{"formula": "Y-Co-Al compound YCo2Al10", "sg": "Cmcm", "xc": "r2SCAN meta-GGA", "calculated band gap [eV]": 0.00}
{"formula": "C16H18Cl2N4", "sg": "P-1", "xc": "r2SCAN+rVV10", "formation energy [eV/atom]": -0.05}
{"formula": "Ca-Pt-Be compound Ca2Pt5Be4", "sg": "Fmmm", "xc": "r2SCAN meta-GGA", "states at the Fermi level per eV per atom of its element (Ca 3d)": 0.15, "states at the Fermi level per eV per atom of its element (Pt 5d)": 0.13}
{"formula": "potassium neptunium zirconium telluride (K3NpZr2Te6)", "sg": "P-1", "xc": "r2SCAN+rVV10", "nearest neighbours (Zr–Te) [Å]": 2.92, "nearest neighbours (Np–Te) [Å]": 3.11, "nearest neighbours (K–Te) [Å]": 3.39}
{"formula": "sodium barium oxide (Na4BaO3)", "sg": "Cc", "xc": "r2SCAN meta-GGA", "hole mass (at 14° from the normal to the bc plane) [m_e]": 3.7, "hole mass (along b) [m_e]": 5.9, "hole mass (at 14° from c) [m_e]": 12}
{"formula": "Hf-Co-Pt compound Hf6CoPt2", "sg": "Amm2", "xc": "r2SCAN meta-GGA", "field gradient Vzz (Co) [×10²¹ V/m²]": 6.20, "field gradient's asymmetry (Co)": 0.64, "quadrupole coupling size (Co) [MHz]": 62.9, "highest NQR line (Co) [MHz]": 12.9}
{"formula": "sodium copper fluoride (Na2CuF6)", "sg": "P21/c", "xc": "r2SCAN meta-GGA", "mean Bader basin volume (Na) [Å³]": 8.3, "mean Bader basin volume (Cu) [Å³]": 6.3, "mean Bader basin volume (F) [Å³]": 15.0}
{"formula": "YNiBN", "sg": "P4/nmm", "xc": "r2SCAN meta-GGA", "shear modulus [GPa]": 113, "Young's modulus [GPa]": 284, "Poisson ratio": 0.26, "density [g/cm³]": 6.31, "hydrostatic bulk modulus [GPa]": 193, "universal anisotropy index": 0.30}
{"formula": "titanium oxide (Ti11O14)", "sg": "P-1", "xc": "r2SCAN+U", "nearest neighbours (Ti–O) [Å]": 2.03}
{"formula": "La-Pd-Al compound La2PdAl", "sg": "R3m", "xc": "r2SCAN meta-GGA", "quadrupole coupling size (Al) [MHz]": 6.97, "highest NQR line (Al) [MHz]": 2.09}
{"formula": "Hf5Fe4Zn", "sg": "P4/mmm", "xc": "r2SCAN meta-GGA", "mean Bader charge (Hf) [e]": 1.26, "mean Bader charge (Fe) [e]": -1.31, "mean Bader charge (Zn) [e]": -1.06}
{"formula": "lithium magnesium plutonium oxide (Li2MgPuO4)", "sg": "I-4m2", "xc": "HSE06 hybrid DFT", "calculated least direct gap [eV]": 3.73}